{"compound": "TbAl2Ge2", "space_group": "P-3m1", "method": "r2SCAN+rVV10", "bulk modulus B_0 [GPa]": 81}
{"compound": "CdZnSeS", "space_group": "I212121", "method": "r2SCAN meta-GGA", "formation energy from the elements [eV/atom]": -0.84}
{"compound": "Cu7Ag", "space_group": "Pmmm", "method": "linear response in r2SCAN", "λ_e-ph": 0.13}
{"compound": "Ge2Te3", "space_group": "P-31m, #162", "system": "temperature: 300", "method": "Boltzmann equation in PET-MAD, on a structure that the potential relaxed and DFT didn't", "remark": "without scattering by electrons", "Tr(κ_L)/3 at 300 K (BTE, ML interatomic potential) [W/m-K]": 2.17, "largest principal value of the lattice thermal conductivity tensor at 300 K (machine learning interatomic potential, phonon BTE) [W/m-K]": 2.86, "min. principal κ_L (300 K, BTE, MLIP) [W/m-K]": 0.80, "MLIP-based Boltzmann-transport lattice thermal conductivity anisotropy (highest/lowest direction) at 300 K": 3.59, "mean phonon thermal conductivity κ_ph at 300 K for isotopically pure material (Boltzmann transport, machine-learned force field) [W/m-K]": 2.19, "lattice thermal conductivity along the a axis at 300 K from the Boltzmann transport equation with a machine learning interatomic potential [W/m-K]": 2.86}
{"compound": "Ti2Ta5", "space_group": "C2/m", "method": "r2SCAN meta-GGA", "volume per atom [Å³/atom]": 17.8}
{"compound": "vanadium molybdenum silicide (V3Mo3Si2)", "space_group": "R32, #155", "system": "(11-20) slab", "method": "r2SCAN meta-GGA", "surface energy σ [J m⁻²]": 3.05}
{"compound": "Sc3SnO", "space_group": "P4/mbm", "method": "r2SCAN meta-GGA", "formation energy from the elements [eV/atom]": -1.63}
{"compound": "Hg3TeS2", "space_group": "Cc, #9", "method": "r2SCAN+rVV10", "net magnetic moment μ [μB/atom]": 0.00}
{"compound": "intermetallic Sc5MgAl4", "space_group": "P4/mmm, #123", "method": "r2SCAN meta-GGA", "calculated density [g/cm^3]": 2.98, "energy above the lowest-energy combination of other phases [meV per atom]": 20, "cohesive energy [eV/atom]": 4.01, "DOS(E_F) [per eV per atom]": 0.48}
{"compound": "ScP5O14", "space_group": "Pnma, #62", "method": "HSE06 hybrid DFT", "calculated E_g^dir [eV]": 6.56}
{"compound": "Cr2AlB2 MAB phase", "method": "r2SCAN meta-GGA", "formation energy from the elements [eV/atom]": -0.39}
{"compound": "La3S4", "space_group": "I-43d", "method": "PBEsol with the coupling to phonons", "Sommerfeld coefficient [mJ/(mol K²)]": 38.50}